HfV$_3$B$_4$ (Pmm2, No. 25)
functional: r2SCAN meta-GGA
Bader volume averaged over Hf sites: 12.3 Å³
Bader volume averaged over V sites: 9.6 Å³
Bader volume averaged over B sites: 9.7 Å³

CaMgZn$_2$H$_8$ (P$\bar{3}$, No. 147)
functional: r2SCAN meta-GGA
valence-band hole effective mass within the ab plane: 1.1 m_e
hole effective mass along [001]: 1.5 m_e

Ca$_2$Pd$_3$AuIn$_2$ (P3m1, No. 156)
functional: r2SCAN meta-GGA
electron occupation of the 5p subshell per indium atom: 2.3
DOS-weighted average of E − E$_F$ over occupied In 5p states: -2.78 eV

MnRhIr$_6$ (P4/mmm, No. 123), 193Ir Mössbauer spectrum
functional: r2SCAN meta-GGA
average isomer shift relative to Ir metal: 0.33 mm/s

CaBe$_{13}$ (Fm$\bar{3}$c, No. 226)
functional: r2SCAN meta-GGA
interband ε$_2$ at 3 eV: 12
interband ε$_2$ at 5 eV: 11

YMgAgZn (F$\bar{4}$3m, No. 216)
functional: r2SCAN meta-GGA
compression modulus: 69 GPa

BaPd$_2$Ga$_2$Al (Cmcm, No. 63)
functional: r2SCAN meta-GGA
electric field gradient V$_{zz}$ at Al: -2.03 ×10²¹ V/m²
Al quadrupolar asymmetry parameter η$_Q$: 0.84
magnitude of the Al quadrupole coupling constant: 7.20 MHz
highest ν$_{NQR}$(Al): 1.96 MHz

AcIn$_2$PuTe$_4$ (P2/m, No. 10)
functional: r2SCAN+rVV10
distance to the convex hull: 89 meV atom⁻¹
cohesive energy: 3.93 eV/atom
mass density: 6.83 g/cm^3
formation energy E$_f$ calculated with spin–orbit coupling (SOC): -1.053 eV/atom

La$_3$Cu$_2$Ag$_4$ (C2/m, No. 12)
functional: r2SCAN meta-GGA
real part of the relative permittivity at 633 nm: -9.3
imaginary permittivity ε″ at 633 nm: 7.3

Sc$_5$CuAg$_4$ (P4/mmm, No. 123)
functional: r2SCAN meta-GGA
electron occupation of the 3d subshell per scandium atom: 1.9
DOS-weighted average of E − E$_F$ over occupied Sc 3d states: -1.76 eV
electron occupation of the 3d subshell per copper atom: 9.7
DOS-weighted average of E − E$_F$ over occupied Cu 3d states: -3.25 eV
electron occupation of the 4d subshell per silver atom: 9.7
DOS-weighted average of E − E$_F$ over occupied Ag 4d states: -5.39 eV

TlHS$_4$ (P$\bar{1}$, No. 2)
functional: r2SCAN+rVV10
Bader volume averaged over Tl sites: 31.3 Å³
Bader volume averaged over H sites: 5.5 Å³
Bader volume averaged over S sites: 26.8 Å³

Hf$_2$Pd$_4$ZnAl (P$\bar{3}$m1, No. 164)
functional: r2SCAN meta-GGA
formation energy per atom: -0.75 eV/atom

Y$_5$Sb$_2$Te$_2$ (Cmce, No. 64)
functional: r2SCAN+rVV10
formation energy per atom: -1.28 eV/atom

Rb2PuHfTe4 (P2/m)
functional: r2SCAN+rVV10
mean net atomic charge of Rb from Bader analysis: 0.76 e
mean net atomic charge of Pu from Bader analysis: 1.47 e
mean net atomic charge of Hf from Bader analysis: 1.79 e
mean net atomic charge of Te from Bader analysis: -1.20 e

CaCuSn$_2$ (Cmcm, No. 63)
functional: r2SCAN meta-GGA
interband ε$_2$ at 0.5 eV: 34
interband ε$_2$ at 0.75 eV: 36
interband ε$_2$ at 1 eV: 36
interband ε$_2$ at 1.25 eV: 28
interband ε$_2$ at 1.5 eV: 23
interband ε$_2$ at 2 eV: 19

calcium orthogermanate (P2$_1$/c, No. 14)
functional: r2SCAN meta-GGA
second-order elastic constant C$_{11}$: 176 GPa
second-order elastic constant C$_{12}$: 47.8 GPa
second-order elastic constant C$_{13}$: 65.8 GPa
second-order elastic constant C$_{22}$: 213 GPa
second-order elastic constant C$_{23}$: 69.6 GPa
second-order elastic constant C$_{33}$: 169 GPa